Calculated properties

crystal & symmetry & system & method & remark & result \\
\hline
F adatom on Mo(110) precovered with 10.7 F atoms per nm² & - & 1.12 nm² cell & r2SCAN+rVV10//rev-vdW-DF2 & the same calculation in rev-vdW-DF2 missed its lab check on clean surfaces; the layer rearranges into a higher form than its reference, and a lower one may exist; the layer has a lower arrangement that the search missed & adsorption energy ΔE_ads (exothermic negative) -4.95 eV; weakening of adsorption relative to the clean surface (positive if weaker) 0.20 eV \\
(101) surface of α-cristobalite SiO2 with a single-silanol density of 4.9 nm⁻² & - & etch step (*O)SiF3 + HCl(g) → *OH + SiClF3(g) (HCl breaking the last Si-O back bond), 1.63 nm² cell & transition-state theory on HSE06-D3(BJ)//r2SCAN+rVV10 with a CCSD(T) cluster correction & r2SCAN+rVV10 missed its lab check on barriers & base-10 logarithm of the reaction rate in s⁻¹ per unoccupied site, starting from the gaseous reactant at 1 Torr and 25 °C -16.4; base-10 logarithm of the reaction rate in s⁻¹ per unoccupied site, starting from the gaseous reactant at 1 Torr and 250 °C -8.5; base-10 logarithm of the reaction rate in s⁻¹ per unoccupied site, starting from the gaseous reactant at 1 Torr and 600 °C -4.2; decadic logarithm of the barrier-crossing rate constant in s⁻¹ from the adsorbed state at 25 °C -12.7; decadic logarithm of the barrier-crossing rate constant in s⁻¹ from the adsorbed state at 250 °C -2.2; decadic logarithm of the barrier-crossing rate constant in s⁻¹ from the adsorbed state at 600 °C 3.3 \\
non-crystalline Zn2SiO4 & - & reaction Si-O + H2O → Si-OH + H-O of one molecule with one Si-O bond, at one 1.62 Å bond picked as typical, with the attacked Si bonded to 4 O, and the leaving O to 1 Si and 2 Zn at angles of 120° and 141° to the bond & r2SCAN+rVV10 & this method missed its lab check on reaction energies; a learned potential made the glass; other bonds change too; the search is unsure in glasses with a metal; the attacked bond doesn't fully break & ΔG_rxn (25 °C, each gas at 1 bar) 0.82 eV; ΔG_rxn (400 °C, each gas at 1 bar) 1.46 eV; ΔG_rxn (900 °C, each gas at 1 bar) 2.28 eV \\
ZrO2:Ba (Pca2₁, 3.12% cation-site substitution, 1.56% of O sites vacant for charge balance) & - & (111) film at +2% biaxial strain, one quasi-random Zr31BaO63 cell, single domain, axis 1 the long one and 3 along the polarization as counted from fluorite & r2SCAN & not checked against measurements & elastic modulus C44 74 GPa; elastic modulus C55 54 GPa; elastic modulus C66 88 GPa \\
the reaction CH3C(O)2CHC(CH2)O* → CH3C(O)2CHC(CH)O* + H* on Ru(10-11) & - & - & harmonic transition-state theory on RPBE//rev-vdW-DF2 & - & log10(kf/s⁻¹) at 200 °C 3.5; log10(kf/s⁻¹) at 300 °C 5.2; log10(kf/s⁻¹) at 400 °C 6.5; 300 °C reverse rate constant per site at unit coverages, log10(k/s⁻¹) 6.8 \\
FSG (SiOF) with 7 at.% F (modeled as Si36F8O68) & - & reaction Si-O + NH3 → Si-NH2 + H-O of one molecule with one Si-O bond, at one 1.63 Å bond picked for a low transition state and for a low product, with the attacked Si bonded to 4 O, and the leaving O to 2 Si at an angle of 123° to the bond & r2SCAN+rVV10 & barely checked against measurements; the glass is a bond-switching model; other bonds change too; probably about 0.2 eV too low, to judge by coupled cluster on molecules; includes the molecule's move from another atom, where it may react more easily & barrier height from the molecule's lowest-energy configuration adjacent to the bond 0.86 eV \\
zb-GaN:Sc with Sc on 29.2% of cation sites & - & stress-free, one quasi-random Ga34Sc14N48 cell & r2SCAN & - & unit-cell parameter a 4.608 Å \\
amorphous In-Zn-O with In:Zn = 1:3 & - & Zn atom (bonded to 4 O; 3.82 Å from the defect) at an O vacancy holding two H (charge 0; as two H on metals; the missing O was bonded to 2 In and 2 Zn; nearest metals Zn at 1.9 Å, Zn at 2.3 Å, In at 2.4 Å, In at 2.6 Å and Zn at 2.7 Å) & r2SCAN & not checked against measurements; a learned potential made the glass; includes a lasting rearrangement of the glass; with the core hole its sign may differ & initial-state Zn 1s core-level shift (CLS) from the mean Zn binding energy in the defect-free film 0.05 eV; initial-state Zn 1s core-level binding energy shift relative to the same atom in the defect-free structure 0.01 eV \\
Al-decorated O vacancy (2 adjacent Hf replaced with 2 Al) in the vicinity of the a-HfO2-on-a-In3GaZn2O8 interface & - & 0.1 Å into the amorphous HfO2 from interface 1 & TASK & one site in one model; shallow levels aren't counted; a nearby site is lower; a lower state of another sort isn't counted; includes a wider rearrangement of the stack & q for E_VBM ≤ EF ≤ E_CBM in a-In3GaZn2O8 0.00 e \\
aqueous conversion of [Ti(NO2)(OH)3(H2O)] (distorted octahedral, singlet, ligand bound by 2 O) to [TiO(NO2)(OH)(H2O)3] (octahedral, singlet, ligand bound by 1 O) & - & balanced by liquid water; ligand, in any protonation state: nitrite & LC-ωPBE-D3(BJ)/SMD//B3LYP-D4 with no outer waters & not checked against measurements & standard Gibbs energy change (ΔG°, 25 °C) 22.3 kJ mol⁻¹ \\
the reaction CH3N(CH2)CH2C(CH2)O* → CH2C(CH2)O* + CH3NCH2* on Cu(111) & - & - & rev-vdW-DF2 & not checked against measurements & ΔE of reaction with adsorbates at infinite separation 0.05 eV \\
Si(100)(2×1)-H, one H atop each dimer atom & - & etch step (*Si)SiI3 + I(g) → *Si• + SiI4(g) (I• breaking the last Si-Si back bond; once the site has reacted with 2 HI), 1.18 nm² cell & rev-vdW-DF2//r2SCAN+rVV10 & not checked against measurements; its electronic state is in doubt; other bonds change too & E_des of the gaseous product 0.46 eV \\
Al2O3 (amorphous, 7.2 surface F per nm²) & - & surface F atom (bonded to 2 Al; 2.4 Å below the adsorbate-free surface's top heavy atom) beside intact adsorbed BCl3, coverage 0.90 per nm² & HSE06 ΔSCF on r2SCAN+rVV10 geometries & its lab check passed, but had no case like this; one small patch, and a learned potential made the glass; the surface is metastable, as it has a lower form; partly dissociated, with a bond stretched by over 18%; at best metastable, as a reacted form is lower; a bond of the surface opens & F 1s core-level binding energy (CLBE, from the surface's pre-adsorption vacuum level, aligned to one measured peak) 692.99 eV \\
first transition state in the aqueous cleavage of the Si-Cl bond of SiCl(OH)2-Cl by HF2⁻ & - & 3 further explicit waters, etchant at 1 mol/L, associative path; at this point: Si-F forms & ωB97M-V/SMD//B3LYP-D4 & - & Si-Cl Wiberg bond order (bond to the leaving group) 0.75; net atomic charge of the silicon centre from intrinsic atomic orbitals 1.60 e; net atomic charge of the leaving Cl from IAO population analysis -0.44 e; WBI(Si–F, forming) 0.17 \\
aqueous Ge-H bond oxidation with AcOOH as the oxidant in the Ge(SiH3)2(OH)-H cluster used to model SiGe & - & 3 further explicit waters, etchant at 1 mol/L, one-step oxidation & ωB97M-V/C-PCM//B3LYP-D4 & this method missed its lab check; B3LYP-D4 and ωB97M-V disagree, so the saddle may be misplaced; probably too high, as this functional overestimates saddles with a long O-O bond; ωB97M-V's barriers for Ge and SiGe are far above those from measured etch rates & largest free energy barrier at 25 °C measured from the reactants or any preceding minimum 132.0 kJ mol⁻¹; log10 of the pseudo-first-order Eyring rate constant per bond in s⁻¹ at 25 °C and 1 mol/L etchant -10.3 \\
O interstitial in amorphous In-Ga-Zn-O (In:Ga:Zn = 3:1:2) & - & at a site where it rests at charge 0 as a peroxide ion, with O bonded to In at 2.15 Å, In at 2.17 Å, and O bonded to Zn at 2.00 Å, In at 2.26 Å & HSE06 & a learned potential made the glass; not checked against measurements, and a related check on crystals missed; a single hole may be bound too weakly; one site in one model & (-/0) acceptor level below the conduction band 0.61 eV; (2-/-) double acceptor level below the conduction band 1.12 eV; acceptor ionization energy (-/0) 1.61 eV; (2-/-) double acceptor level above the valence band 1.09 eV \\
gaseous SeO2Br & - & name: bromodioxoselenium & ωB97X-D3(BJ) & - & Se–O distance (center to ligand) 1.606 Å; d(Se–Br) 2.349 Å; ∠Br–Se–O 107 °; θ_O-Se-O 118 ° \\
amorphous In-Zn-O with In:Zn = 5:1 & - & In atom (bonded to 5 O; 2.03 Å from the defect) at an O vacancy (charge 0; the missing O was bonded to 4 In; nearest metals In at 2.0 Å, In at 2.1 Å, In at 2.3 Å, In at 2.4 Å and In at 3.5 Å) & HSE06 on r2SCAN geometries & such values missed their lab check, which had only other elements; a learned potential made the glass; it may ionize in a larger cell & indium-115 quadrupolar coupling C_Q 245 MHz \\
unmodified Cu2O (111) surface & - & ordered monolayer of the phosphonic acid C10H6F17O3P (R-PO(OH)2 → RPO3H* + H*, R = 1H,1H,2H,2H-perfluorodecyl, H* on a surface anion), 3.23 molecules per nm², 1 per cell & rev-vdW-DF2 & not checked against measurements; a non-stoichiometric surface may be more stable; includes a rearrangement of the surface & ΔE_rxn per molecule (vs uncoated surface + gas, negative if favourable) -2.91 eV; SAM formation energy per area vs the unfunctionalized surface and gas-phase precursor (favorable when negative) -9.4 eV/nm² \\
third intermediate in the aqueous cleavage of the Si-N bond of Si(NH2)F2-N(SiH3)2 (a cluster model of silicon nitride) by OH⁻ & - & 3 further explicit waters, etchant at 1 mol/L, associative path; at this point: adduct & ωB97M-V/SMD//B3LYP-D4 & - & Si-N Wiberg bond order (bond to the leaving group) 0.57; net atomic charge of the silicon centre from intrinsic atomic orbitals 1.84 e; net atomic charge of the leaving N from IAO population analysis -1.32 e \\
gaseous MoF5(OH)⁺ & - & doublet, cation of: pentafluoro(hydroxo)molybdenum & ωB97X-D3(BJ) & - & Hirshfeld charge on Mo 1.26 e; algebraically smallest Hirshfeld charge of an individual fluorine atom -0.11 e; highest Hirshfeld charge on any F atom -0.06 e; Hirshfeld charge on the OH ligand 0.27 e; spin population (Hirshfeld) of the molybdenum atom 0.01; lowest Hirshfeld atomic spin density among the F atoms -0.01 \\
hexagonal osmium & P63/mmc, #194 & isolated [2-1-10] nanowire with a diameter of 0.81 nm, made, 10 atoms per repeat, 300 K, current along the wire & r2SCAN & not checked against measurements; magnetic here, unlike the bulk, perhaps spuriously; functionals differ widely on its moments; its moments gain little, and may vanish with more k-points & ballistic Landauer conductance 8.90 G₀; conductance per unit cross-section in the ballistic limit 1.35 ×10¹⁵ S/m²; conductance per unit cross section relative to bulk in the ballistic limit 1.15; conductivity relative to bulk at the same constant relaxation time 0.703; percentage of ballistic conductance carried by majority-spin electrons 52 % \\
cubic ruthenium monoaluminide & Pm-3m, #221 & suspended (110)-oriented film, 1.9 nm in thickness,, 9 atomic layers, with 7.9 O atoms/nm² adsorbed in an ordered layer on the top face & RPBE on rescaled r2SCAN geometries & functionals differ widely on its moments & N(EF) per atom of the conductor 0.912 states/(eV atom) \\
amorphous InGaZnO4 (a-InGaZnO4) & - & O atom (bonded to 3 In and 1 Ga; 3.10 Å from the defect) at an O vacancy holding two H (charge +2; as one H on metal and a hydroxyl; the missing O was bonded to 3 In and 1 Zn; nearest metals In at 2.0 Å, In at 2.3 Å, In at 2.4 Å, Zn at 2.4 Å and Zn at 3.0 Å) & r2SCAN & not checked against measurements; a learned potential made the glass; without the cell's charged background, about 0.2 eV higher per unit of positive charge; with the core hole its sign may differ & initial-state O 1s core-level shift (CLS) from the mean O binding energy in the defect-free film 0.45 eV; initial-state O 1s core-level binding energy shift relative to the same atom in the defect-free structure 0.22 eV \\